Simulation summary

At the DFT (r2SCAN) level, cubic MgAu4Sn [F-43m] shows a density of states N(E) averaged over approximately EF ± 0.2 eV of 0.274 states/eV per atom.